First-principles data

YTaN2O [P21/c] by PBEsol → Voigt–Reuss–Hill shear modulus 97.81 GPa, isotropic Young's modulus in the Voigt–Reuss–Hill (VRH) scheme 254.0 GPa, Poisson's ratio from the Hill-averaged bulk and shear moduli 0.299, polycrystalline longitudinal sound velocity 6.333 km/s, aggregate shear-wave velocity VS 3.393 km/s
cadmium gallium oxide spinel, under 4 GPa by WC → Voigt–Reuss–Hill shear modulus 50.98 GPa, isotropic Young's modulus in the Voigt–Reuss–Hill (VRH) scheme 140.1 GPa, elastic stiffness coefficient c11 217.8 GPa, elastic stiffness coefficient c12 168.8 GPa, elastic stiffness coefficient c44 82.90 GPa
SrRu2O6 [No. 193] by MACE-MPA-0 (machine-learned potential) → Voigt–Reuss–Hill shear modulus 27.06 GPa, isotropic Young's modulus in the Voigt–Reuss–Hill (VRH) scheme 72.87 GPa, elastic stiffness coefficient c11 153.0 GPa, elastic stiffness coefficient c12 97.03 GPa, elastic stiffness coefficient c13 38.47 GPa, elastic stiffness coefficient c33 99.30 GPa
Ca3Ga2O6 [No. 139] by MACE-MPA-0 (machine-learned potential) → Voigt–Reuss–Hill shear modulus 45.13 GPa, isotropic Young's modulus in the Voigt–Reuss–Hill (VRH) scheme 120.8 GPa, elastic stiffness coefficient c11 167.2 GPa, elastic stiffness coefficient c12 153.1 GPa, elastic stiffness coefficient c13 61.27 GPa, elastic stiffness coefficient c33 239.5 GPa
YInS2 [No. 166] by PET-MAD-S 1.6 (machine-learned potential) → Voigt–Reuss–Hill shear modulus 27.35 GPa, isotropic Young's modulus in the Voigt–Reuss–Hill (VRH) scheme 69.41 GPa, elastic stiffness coefficient c11 91.28 GPa, elastic stiffness coefficient c12 25.98 GPa, elastic stiffness coefficient c13 31.47 GPa, elastic stiffness coefficient c33 89.68 GPa
LaAgAuGa2 [P4/nmm] by MACE-MPA-0 (machine-learned potential) → Voigt–Reuss–Hill shear modulus 22.51 GPa, isotropic Young's modulus in the Voigt–Reuss–Hill (VRH) scheme 61.61 GPa, elastic stiffness coefficient c11 111.6 GPa, elastic stiffness coefficient c12 47.13 GPa, elastic stiffness coefficient c13 70.86 GPa, elastic stiffness coefficient c33 105.2 GPa
Mg2CuInS4 [No. 121] by PBEsol → Voigt–Reuss–Hill shear modulus 20.99 GPa, isotropic Young's modulus in the Voigt–Reuss–Hill (VRH) scheme 56.94 GPa, elastic stiffness coefficient c11 81.72 GPa, elastic stiffness coefficient c12 59.78 GPa, elastic stiffness coefficient c13 57.54 GPa
NbPt6Sn [No. 123] by MACE-MPA-0 (machine-learned potential) → Voigt–Reuss–Hill shear modulus 60.44 GPa, isotropic Young's modulus in the Voigt–Reuss–Hill (VRH) scheme 165.5 GPa, elastic stiffness coefficient c11 301.5 GPa, elastic stiffness coefficient c12 175.6 GPa, elastic stiffness coefficient c13 169.8 GPa, elastic stiffness coefficient c33 271.8 GPa
ScAg2GaS4 [No. 1] by PET-MAD-S 1.6 (machine-learned potential) → Voigt–Reuss–Hill shear modulus 12.08 GPa, isotropic Young's modulus in the Voigt–Reuss–Hill (VRH) scheme 33.82 GPa, highest Gamma-point phonon wavenumber of the calculated cell 381.8 cm⁻¹, ΔE relative to the I-4 configuration -2.053 meV atom⁻¹, Poisson's ratio from the Hill-averaged bulk and shear moduli 0.400, polycrystalline longitudinal sound velocity 4.163 km/s
ZrPt7 [Fm-3m] by PET-OMAD-S (machine-learned potential) → Voigt–Reuss–Hill shear modulus 77.88 GPa, isotropic Young's modulus in the Voigt–Reuss–Hill (VRH) scheme 211.0 GPa, elastic stiffness coefficient c11 312.0 GPa, elastic stiffness coefficient c12 206.3 GPa, elastic stiffness coefficient c44 101.0 GPa, Poisson's ratio from the Hill-averaged bulk and shear moduli 0.354
Mg4Co2NiZn [No. 166] by SevenNet-l3i5 (machine-learned potential) → Voigt–Reuss–Hill shear modulus 20.41 GPa, isotropic Young's modulus in the Voigt–Reuss–Hill (VRH) scheme 56.09 GPa, elastic stiffness coefficient c11 127.8 GPa, elastic stiffness coefficient c12 58.70 GPa, elastic stiffness coefficient c13 38.37 GPa, elastic stiffness coefficient c33 141.1 GPa
RbZnInCl6 [No. 149] by PBEsol+D3 → Voigt–Reuss–Hill shear modulus 7.04 GPa, isotropic Young's modulus in the Voigt–Reuss–Hill (VRH) scheme 18.84 GPa, elastic stiffness coefficient c11 43.75 GPa, elastic stiffness coefficient c12 21.88 GPa, elastic stiffness coefficient c13 16.45 GPa
CaAgAs [No. 187] by PET-OMAD-S (machine-learned potential) → Voigt–Reuss–Hill shear modulus 27.42 GPa, isotropic Young's modulus in the Voigt–Reuss–Hill (VRH) scheme 71.21 GPa, elastic stiffness coefficient c11 135.1 GPa, elastic stiffness coefficient c12 68.32 GPa, elastic stiffness coefficient c13 22.64 GPa, elastic stiffness coefficient c33 75.43 GPa
Co2Pb5 [R-3m] by MACE-MPA-0 (machine-learned potential) → Voigt–Reuss–Hill shear modulus 16.54 GPa, isotropic Young's modulus in the Voigt–Reuss–Hill (VRH) scheme 44.75 GPa, elastic stiffness coefficient c11 71.05 GPa, elastic stiffness coefficient c12 32.01 GPa, elastic stiffness coefficient c13 41.06 GPa, elastic stiffness coefficient c33 93.10 GPa
V5Ru4Ni [No. 123] by PET-OMat-S (machine-learned potential) → Voigt–Reuss–Hill shear modulus 64.55 GPa, isotropic Young's modulus in the Voigt–Reuss–Hill (VRH) scheme 176.6 GPa, elastic stiffness coefficient c11 267.5 GPa, elastic stiffness coefficient c12 214.1 GPa, elastic stiffness coefficient c13 183.5 GPa, elastic stiffness coefficient c33 309.8 GPa
Zn8SSe2Te5 [No. 25] by PET-OMAD-S+D3(BJ) (machine-learned potential) → Voigt–Reuss–Hill shear modulus 25.31 GPa, isotropic Young's modulus in the Voigt–Reuss–Hill (VRH) scheme 66.52 GPa, Poisson's ratio from the Hill-averaged bulk and shear moduli 0.314, polycrystalline longitudinal sound velocity 4.036 km/s, aggregate shear-wave velocity VS 2.102 km/s, θD from elastic constants 241.2 K